Calculations on a C atom (bonded to 3 H and N; one of 2 alike) of intact adsorbed 1,3-dimethylimidazol-2-ylidene on dried amorphous SiO2, with strained, exposed Si and 1.4 free OH per nm² (coverage 0.69 per nm²) with HSE06 ΔSCF on r²SCAN+rVV10 geometries (remark: not checked against measurements; one small patch, and a learned potential made the glass; the surface is metastable, as it has a lower form) yield a core-level C 1s binding-energy shift (relative to C bonded to 3 H and N in gaseous IMe) of 0.59 eV.

With r²SCAN ΔSCF on r²SCAN+rVV10 geometries, we obtain for a C atom (bonded to 3 H and C; one of 3 alike) of intact adsorbed NEt3 on bare (0001)-oriented ruthenium surface (surface concentration Γ = 0.99 nm⁻²) (remark: not checked against measurements; the hole is probably overscreened in this small cell; a charge-transfer final state, so the main line may lie higher) a core-level C 1s binding-energy shift (relative to C bonded to 3 H and C in gaseous NEt3, after adding the adsorbate-free surface's work function) of 0.27 eV and a final-state (screening) part of the C 1s shift (relative to C bonded to 3 H and C in gaseous NEt3, after adding the adsorbate-free surface's work function) of -1.70 eV.

Calculations on a C atom (in C6H6N; bonded to N and 2 C) of the adsorbed product of the step OH* + aniline → NHPh* + H2O on hydroxylated monoclinic ZrO2(-111) surface (4.5 bridging OH/nm²) (surface concentration Γ = 0.75 nm⁻²) with r²SCAN ΔSCF on r²SCAN+rVV10 geometries (remark: not checked against measurements; the product may have lower forms) yield a C 1s XPS chemical shift with respect to aniline in the gas phase (C bonded to N and 2 C) of -1.35 eV, an initial-state part of the C 1s shift (relative to C bonded to N and 2 C in gaseous aniline) of 0.05 eV and a final-state (screening) part of the C 1s shift (relative to C bonded to N and 2 C in gaseous aniline) of -1.40 eV.

With PBEsol ΔSCF on r²SCAN+rVV10 geometries, we obtain for a C atom (bonded to 3 H and C) of intact adsorbed EtSH on bare (110)-oriented molybdenum surface (surface concentration Γ = 0.89 nm⁻²) (remark: not checked against measurements; at best metastable, as a reacted form is lower; the hole is probably overscreened in this small cell; a charge-transfer final state, so the main line may lie higher) a core-level C 1s binding-energy shift (relative to C bonded to 3 H and C in gaseous EtSH, after adding the adsorbate-free surface's work function) of -0.90 eV.

With RPBE ΔSCF on r²SCAN+rVV10 geometries, we obtain for a C atom (in C4H9S; bonded to 3 H and C) of reacted BuSH (split into C4H9S (on W) and H (on W)) on bare (110)-oriented tungsten surface (surface concentration Γ = 0.88 nm⁻²) (remark: not checked against measurements; other products may be lower) a core-level C 1s binding-energy shift (relative to C bonded to 3 H and C in gaseous BuSH, after adding the adsorbate-free surface's work function) of -1.09 eV.

Calculations on a C atom (in CHF2; bonded to H and 2 F, and to O of the surface) of reacted CF2 (turned into CH2F2O (with H2O from the slab, with no bond to the surface)) on amorphous Al2O3 with 7.2 OH groups/nm² (surface concentration Γ = 0.90 nm⁻²) with PBEsol ΔSCF on r²SCAN+rVV10 geometries (remark: not checked against measurements; one small patch, and a learned potential made the glass; the surface is metastable, as it has a lower form; other products may be lower) yield a carbon 1s core-electron binding energy shift (ΔCEBE) from C bonded to 2 F in gaseous CF2 of -0.93 eV.

Calculations on a complex of the H interstitial and a C dopant on a S site in 2H-MoS2 in P63/mmc, #194 (2H polytype, at the measured lattice, charge -1, atom: C with 1 H at 1.09 Å and 3 Mo at 2.11 Å, part of the defect) with r²SCAN ΔSCF (remark: such values missed their lab check) yield a C 1s BE shift referenced to the carbon-on-sulfur defect with charge -2 of 0.96 eV, an initial-state contribution to the C 1s core-level shift relative to substitutional C on the S site in charge state -2 of 0.54 eV and a final-state contribution to the C 1s core-level shift relative to C on the S site in charge state -2 of 0.42 eV.

With PBEsol ΔSCF on r²SCAN+rVV10 geometries, we obtain for a C atom (bonded to 2 H, O and C) of intact adsorbed BuOH on amorphous HfO2 with 6.7 OH groups/nm² (surface concentration Γ = 0.84 nm⁻²) (remark: not checked against measurements; one small patch, and a learned potential made the glass) a core-level C 1s binding-energy shift (relative to C bonded to 2 H, O and C in gaseous BuOH) of -0.83 eV.

Calculations on a C atom (bonded to 3 H and O) of intact adsorbed MeOH on bare (111)-oriented rhodium surface (surface concentration Γ = 1.01 nm⁻²) with r²SCAN ΔSCF on r²SCAN+rVV10 geometries (remark: not checked against measurements) yield a core-level C 1s binding-energy shift (relative to C bonded to 3 H and O in gaseous MeOH, after adding the adsorbate-free surface's work function) of -1.20 eV, an initial-state part of the C 1s shift (relative to C bonded to 3 H and O in gaseous MeOH, after adding the adsorbate-free surface's work function) of 1.44 eV and a final-state (screening) part of the C 1s shift (relative to C bonded to 3 H and O in gaseous MeOH, after adding the adsorbate-free surface's work function) of -2.64 eV.

With PBEsol ΔSCF on r²SCAN+rVV10 geometries, we obtain for a C atom (bonded to H, 2 C and Mg; one of 4 alike) of intact adsorbed MgCp2 on bare (111)-oriented copper surface (surface concentration Γ = 1.14 nm⁻²) (remark: not checked against measurements; partly dissociated, with a bond stretched by over 18%; at best metastable, as a reacted form is lower) a core-level C 1s binding-energy shift (relative to C bonded to H, 2 C and Mg in gaseous MgCp2, after adding the adsorbate-free surface's work function) of -1.05 eV.

Calculations on a C atom (in C6H19AlN3; bonded to 3 H and N; C-N 1.48 Å; one of 2 alike) of reacted Al(NMe2)3 (turned into C6H19AlN3 (with H from the slab, on Si)) on silicon (100) surface in the 2×1 reconstruction with one hydrogen atom bonded to each dimer atom (surface concentration Γ = 0.85 nm⁻²) with PBEsol ΔSCF on r²SCAN+rVV10 geometries (remark: not checked against measurements; other products may be lower) yield a C 1s binding energy shift relative to C bonded to 3 H and N in gas-phase Al(NMe2)3 of -0.20 eV.

With r²SCAN ΔSCF on r²SCAN+rVV10 geometries, we obtain for a C atom (bonded to 3 H and C; 0.7 Å above the adsorbate-free surface's top heavy atom) of intact adsorbed AlEt3 on bare amorphous InGaZnO4 substrate (surface concentration Γ = 0.86 nm⁻²) (remark: not checked against measurements; one small patch, and a learned potential made the glass; at best metastable, as a reacted form is lower) a C 1s BE shift from gas-phase Et3Al (reference atom: C bonded to 3 H and C) of 0.64 eV, an initial-state part of the C 1s shift (relative to C bonded to 3 H and C in gaseous AlEt3) of 2.07 eV and a final-state (screening) part of the C 1s shift (relative to C bonded to 3 H and C in gaseous AlEt3) of -1.43 eV.